First-principles data

We ran v2-sregTM on AlCo3 in Pm-3m and found that its magnetization M is 1.02 μB/atom. We ran DFT (PBEsol) on La₂Mn₂CGa₂ in C2/m and found that its magnetization M is 0.42 μB/atom. When Co₂Nb in P6₃/mmc is calculated with WC, the magnetization M is 0.22 μB/atom. When SnIr₂Cr in Fm3̄m is calculated with PBEsol+SOC, the magnetization M is 0.95 μB/atom. We ran HSE06 hybrid DFT on CrTi5ZrN7 in R3m and found that its magnetization M is 0.15 μB/atom. We ran r2SCAN meta-GGA on NiCo₅Rh₄ in P6̄m2 and found that its magnetization M is 1.25 μB/atom. We ran SOGGA on AgCo₇ in P6̄m2 (+2.4% uniaxial deformation along [112̄0]) and found that its magnetization M is 1.43 μB/atom. We ran r2SCAN meta-GGA on Cd₂GaFe₃ in P4/mmm (fixed Fe₃GaAl₂ cell) (remark: doubtful: it relaxed to a cell whose proportions differ from the given one's by over 8%) and found that its magnetization M is 1.13 μB/atom. When RuLaBa₂O₆ in R3̄ (+1.6% uniaxial deformation along [11̄00]) is calculated with r2SCAN meta-GGA, the magnetization M is 0.30 μB/atom. When Rh₃Mn₂Ge in P3̄m1 (at a pressure of 3 GPa) is calculated with DFT (PBEsol), the magnetization M is 1.49 μB/atom. When Co₂FeS₄ in C2/m is calculated with HSE06 hybrid DFT (remark: doubtful: the cell isn't fully relaxed), the magnetization M is 0.57 μB/atom. When AlCoIrNb in P4₂/mmc is calculated with DFT (PBEsol), the magnetization M is 0.43 μB/atom. We ran DFT-LDA on gadolinium sulfofluoride in P4/nmm and found that its magnetization M is 2.33 μB/atom. When Al₃Cr₄ in I4/mmm ((001) plane strained biaxially by -0.8%) is calculated with DFT (PBEsol), the magnetization M is 0.11 μB/atom. We ran WC on Co2AlGe in Fm-3m and found that its magnetization M is 0.29 μB/atom. When FeBaS₂O₈ in P3̄m1 (+1.5% uniaxial deformation along [0001]) is calculated with MS-PBEl, the magnetization M is 0.33 μB/atom.